First-principles data

gaseous SiCl2(SMe), name: dichloro(methanethiolato)silicon
functional: PBE0-D3(BJ)//ωB97X-D3(BJ)
remark: not checked against measurements
vertical ionization energy: 8.31 eV
adiabatic ionization energy: 7.17 eV
vertical electron affinity: 1.53 eV
adiabatic electron affinity: 2.48 eV
anion vertical detachment energy: 3.30 eV

one H atom captured in an O vacancy in a-InGaZnO_x (In:Ga:Zn = 2:3:1), charge: -1, H–Ga bond: 1.60 Å, H–In bond: 2.20 Å, nearest O to H: 2.34 Å
functional: DFT-r2SCAN
remark: a learned potential made the glass; this method's wavenumbers just missed their lab check
highest harmonic wavenumber of H: 1783 cm-1
Bader charge of H: -0.48 e

the gas-phase abstraction Ru(cymene)(tmm) + H → Ru(cyclo[C(C(CH3)2)CHCHC(CH3)CHCH])(tmm) + H2, cymene: p-cymene, tmm: trimethylenemethane
functional: transition-state theory with Eckart tunneling on PW6B95-D3(BJ)//ωB97X-D3(BJ)
remark: not checked against measurements
log10 of the rate constant in cm³ molecule⁻¹ s⁻¹ (100 °C, high-pressure limit): -11.8
log10 of the rate constant in cm³ molecule⁻¹ s⁻¹ (200 °C, high-pressure limit): -11.6
log10 of the rate constant in cm³ molecule⁻¹ s⁻¹ (300 °C, high-pressure limit): -11.4
log10 of the rate constant in cm³ molecule⁻¹ s⁻¹ (400 °C, high-pressure limit): -11.2

gaseous TiCp(NH2)3, name: triamido(cyclopentadienyl)titanium
functional: ωB97X-D3(BJ)
largest N-Ti-N angle: 113 degrees